Computed values

Task: estimate the DFT (PBE) result for NaNbO3 [Pm-3m].
Answer: ρ 4.33 g/cm^3, decomposition energy ΔEd (compound minus competing phases) 38 meV atom⁻¹ and energy of cohesion 5.97 eV per atom
In experiments on NaNbO3 (natroniobite), the density is 4.4 g/cm³ (natural mineral).

Q: What does r2SCAN meta-GGA give for Hg₂SO₄ [P2/c]?
A: The ρ is 6.98 g/cm^3 and the energy of cohesion is 3.23 eV per atom.

Task: estimate the spin-polarised G0W0@HSE06 result for CdVF₄ [I4₁md] (start: HSE06).
Answer: E(lowest unoccupied d) − E_CBM (G₀W₀/HSE06) 4.26 eV

Q: What does HSE06 hybrid DFT give for CsSrI₃ [Cmcm]?
A: The calculated minimum direct energy gap is 4.91 eV.

Task: estimate the r2SCAN+rVV10 result for LaMnI [P3̄m1].
Answer: formation enthalpy -0.77 eV per atom

Q: What does r2SCAN meta-GGA give for SrTiSiO₅ [C2/c]?
A: The B0 is 140 GPa.

Q: What does r2SCAN meta-GGA give for CsTcH₈ [P6̄2m]?
A: The formation enthalpy is -0.12 eV per atom.

Task: estimate the DFT (PBE) result for Mg₄Pd₃Bi [P4/mmm].
Answer: formation enthalpy -0.54 eV per atom

Q: What does DFT (PBEsol) give for PbTcO₃ [Imma]?
A: The mean atomic volume is 12.3 Å³ per atom.

Task: estimate the DFT (PBE) result for PbF₂ [P6̄2m].
Answer: formation enthalpy -2.32 eV per atom
In experiments on PbF2 (orthorhombic, Pnma), the formation enthalpy is -664 kJ/mol.

Task: estimate the r2SCAN+rVV10 result for LaCl [R3̄m] (remark: the magnetic order is undecided).
Answer: net spin moment 0.47 μ_B/atom

Task: estimate the r2SCAN meta-GGA result for Be(BF₄)F [P31c].
Answer: net spin moment 0.00 μ_B/atom

Q: What does DFT (PBE) give for LiBe₃CrS₅ [P3m1]?
A: The calculated Eg is 1.34 eV.

Q: What does HSE06 hybrid DFT give for BaPb₂MgF₈ [P4mm]?
A: The net spin moment is 0.00 μ_B/atom.

Q: What does the learned potential PET-OMATPES, at its own relaxed structure and not DFT's give for Co₃Ga₂Ge₂ [R3̄m]?
A: The volume V after geometry optimisation with a machine-learned force field is 12.76 Å³ per atom, the E_f (MLIP energies, MLIP-relaxed geometries) is -0.132 eV per atom and the ΔE_MLIP vs. competing phases (all phases MLIP-relaxed) is 29 meV atom⁻¹.

Q: What does r2SCAN meta-GGA give for ordered Na₀.₂Li₀.₈Cl [C2/m]?
A: The mean atomic volume is 17.8 Å³ per atom.